Simulation summary

Within r²SCAN+D3(BJ)+SOC, ordered Ta0.5Nb0.5W5 (#2) (remark: doubtful: it includes the strain energy of another functional's geometry) is found to have an energy of mixing ΔE_mix (reference states: TaW5 and NbW5, both in space group C2/m) of 0.096 meV per atom.